{"compound": "Ga2Al3As2Sb3 (11-20) surface", "space_group": "R3m", "system": "4.2 Å film", "method": "HSE06", "ionization energy [eV]": 5.62}
{"compound": "Na4UO5", "space_group": "I4/m", "method": "LDA+U", "calculated widest gap near the Fermi level [eV]": 3.361, "calculated gap between filled and empty levels [eV]": 3.361}
{"compound": "KLaGeS4", "space_group": "P21", "system": "neutral Ge-on-S antisite (site 4 of 4), 28-atom cell, from the pure elements", "method": "PBEsol", "defect formation energy [eV]": 3.46}
{"compound": "MnPd3Ga2 (1 1 0) surface", "space_group": "P4/mmm", "system": "8.9 Å film", "method": "r2SCAN", "work function [eV]": 4.61}
{"compound": "NbMo2Se4Te2", "system": "Cr substituting for Mo (next to 6 Se) in a sheet, 1 in 6", "method": "r2SCAN", "remark": "doubtful: the cells may differ in a second way, such as a distortion that only some of them made, so their differences needn't come from the stated change", "substitution energy [eV]": 0.95}
{"compound": "GaAl2BAs4", "space_group": "Pmm2", "method": "B3PW91", "calculated widest gap near the Fermi level [eV]": 1.813, "calculated gap between filled and empty levels [eV]": 1.813}
{"compound": "Sc5S2 (1 0 0) surface", "space_group": "C2/c", "system": "14.5 Å film", "method": "HSE06", "work function [eV]": 3.46}
{"compound": "Nb2CSTe", "space_group": "P3m1", "method": "SevenNet-l3i5+D3(BJ) (machine-learned potential)", "bulk modulus [GPa]": 57}
{"compound": "Nb3Se2", "space_group": "I4/mmm", "method": "LDA", "elastic constant C33 [GPa]": 61.25, "elastic constant C44 [GPa]": 17.83, "Poisson's ratio (Hill average)": 0.248}
{"compound": "NaLiV2Se3S", "space_group": "C2/m", "method": "GW (G₀W₀@r2SCAN)", "calculated band gap [eV]": 0.65}
{"compound": "LaCu5", "space_group": "F-43m", "method": "SCAN+rVV10", "density of states within about 0.4 eV of the Fermi level [states/eV per atom]": 0.457}
{"compound": "In3Al3PAs5", "space_group": "Pm", "system": "Si atom occupying an Al lattice site (next to 3 As and 1 P), 1 in 6", "method": "HSE06", "substitution energy [eV]": 2.14}